Simulation summary

monoclinic MgO3Zn2 (C2/m), neutral vacant Zn site (site 2 of 2), 24-atom cell / WC / cell spin magnetic moment: 1.982 μ_B / maximum local spin moment: 0.203 μ_B
tetragonal C2Mg (I4/mmm), (001) surface, 14.1 Å film / SCAN / E_vac − E_CBM: 4.5 eV
trigonal HfMoSe3Te (P3m1), neutral Te-on-Hf antisite defect, 24-atom cell / r2SCAN+rVV10 / mean outward NN displacement Δr around the defect: 0.193 angstrom / max. displacement of host atoms: 0.235 angstrom
rhombohedral Sb2Te3 (R-3m) / PBE+D3(BJ) / formation energy: -0.1 eV per atom; vs experimental value: formation enthalpy -56.5 kJ/mol, or -0.117 eV/atom (rhombohedral, 298 K)
monoclinic Al2CoNiRu2 (P2/m) / LAK / magnetic moment per atom: 0.4 μ_B/atom
rhombohedral ordered PbS0.5Se0.5 (R-3m), (11-20) surface, 6.5 Å film / DFT-LDA / E_vac − E_F: 4.7 eV
rhombohedral Cd4SSeTe2 (R3m), (11-20) surface, 4.4 Å film / PET-OMat-S (machine-learned potential) / specific surface energy: 0.2 J m-2
monoclinic In4S2SeTe (Cm) / r2SCAN+D4 (remark: doubtful: it includes the strain energy of another functional's geometry) / formation energy: -0.6 eV per atom
rhombohedral ordered In0.8Ga0.2P (R3m), (11-20) surface, 6.1 Å film / r2SCAN meta-GGA / E_vac − E_CBM: 4.6 eV
tetragonal BH4Na (P4_2/nmc), neutral vacant Na site, 24-atom cell, from the pure elements / DFT-LDA (remark: doubtful: it includes the strain energy of another functional's geometry) / E_f: 4.6 eV
rhombohedral GaS (R-3m), sheet, 2 layers / DFT-LDA / VBM depth below vacuum: 6.1 eV; vs experimental value: GaS (P63/mmc): ionisation energy 6.5 eV
cubic Cu2Na (Fd-3m), Zr-for-Na substitution, 1 in 8 / r2SCAN meta-GGA / density of electronic states g(E) within roughly 0.4 eV on either side of the Fermi level: 0.362 states/eV per atom